DFT results

Calculations on VNi14Zn (P4/mmm) with DFT (r2SCAN) yield a magnetisation of 0.48 T and a spin polarisation at Fermi level of -71 %.
Calculations on Mn2Fe3Nb(PO4)6 (R3) with r2SCAN+U yield a magnetisation of 0.13 T.